ZnNiP2O7 (P21/c) was studied in r2SCAN+U, where its energy of formation equals -2.19 eV per atom. Within DFT-r2SCAN, Al1 Li1 S4 Si1 (I-4, No. 82) is found to have an energy of formation of -1.15 eV per atom. Within r2SCAN+rVV10, Cu1 Ir1 Sb1 (P6_3/mmc, No. 194) is found to have an energy of formation of 0.30 eV per atom. Be2 Ge2 Mg1 Nb2 (Immm, No. 71) was studied in DFT-PBEsol, where its energy of formation equals -0.19 eV per atom.